{"formula": "La2YbTh2", "sg": "R-3m", "case": "pair: La Th", "xc": "PET-OMATPES scaled to r2SCAN, in a cluster expansion on structures that the potential relaxed and DFT didn't", "disordering temperature T_dis (DFT-scaled MLIP-CE) [K]": 697, "temperature at which the structure becomes fully disordered in a machine-learning potential's cluster expansion, rescaled to DFT [K]": 3939, "antisite concentration at 1000 K from a DFT-scaled cluster expansion of a machine-learned potential [%]": 27.8, "ordering energy from an MLIP-based cluster expansion, scaled to DFT [meV/atom]": 36}
{"formula": "ThBeSi (thorium beryllium silicide)", "sg": "P-6m2", "case": "pair: Be Si", "xc": "PET-MAD scaled to r2SCAN+rVV10, in a cluster expansion on structures that the potential relaxed and DFT didn't", "disordering temperature T_dis (DFT-scaled MLIP-CE) [K]": 2303, "temperature at which the structure becomes fully disordered in a machine-learning potential's cluster expansion, rescaled to DFT [K]": 2535, "antisite concentration at 1000 K from a DFT-scaled cluster expansion of a machine-learned potential [%]": 0.0, "ordering energy from an MLIP-based cluster expansion, scaled to DFT [meV/atom]": 140}
{"formula": "NiPtCuAl intermetallic", "sg": "P4/nmm", "case": "pair: Ni Pt", "xc": "PET-OMATPES scaled to r2SCAN, in a cluster expansion on structures that the potential relaxed and DFT didn't", "disordering temperature T_dis (DFT-scaled MLIP-CE) [K]": 960, "temperature at which the structure becomes fully disordered in a machine-learning potential's cluster expansion, rescaled to DFT [K]": 1030, "antisite concentration at 1000 K from a DFT-scaled cluster expansion of a machine-learned potential [%]": 34.8, "ordering energy from an MLIP-based cluster expansion, scaled to DFT [meV/atom]": 29}
{"formula": "Ca2Mg2WSb2O12", "sg": "C2/m", "case": "pair: Ca Mg", "xc": "PET-MAD scaled to r2SCAN, in a cluster expansion on structures that the potential relaxed and DFT didn't", "remark": "or higher", "disordering temperature T_dis (DFT-scaled MLIP-CE) [K]": 4000, "temperature at which the structure becomes fully disordered in a machine-learning potential's cluster expansion, rescaled to DFT [K]": 4000}
{"formula": "Pt3Ga2Al3Si", "sg": "Imm2", "case": "pair: Al Ga", "xc": "PET-MAD scaled to r2SCAN, in a cluster expansion on structures that the potential relaxed and DFT didn't", "disordering temperature T_dis (DFT-scaled MLIP-CE) [K]": 237, "temperature at which the structure becomes fully disordered in a machine-learning potential's cluster expansion, rescaled to DFT [K]": 2420, "antisite concentration at 1000 K from a DFT-scaled cluster expansion of a machine-learned potential [%]": 47.2, "ordering energy from an MLIP-based cluster expansion, scaled to DFT [meV/atom]": 9}
{"formula": "NbTc2Ge (niobium technetium germanide)", "sg": "Fm-3m", "case": "pair: Ge Nb", "xc": "PET-MAD scaled to r2SCAN, in a cluster expansion on structures that the potential relaxed and DFT didn't", "disordering temperature T_dis (DFT-scaled MLIP-CE) [K]": 820, "temperature at which the structure becomes fully disordered in a machine-learning potential's cluster expansion, rescaled to DFT [K]": 870, "antisite concentration at 1000 K from a DFT-scaled cluster expansion of a machine-learned potential [%]": 48.8, "ordering energy from an MLIP-based cluster expansion, scaled to DFT [meV/atom]": 32}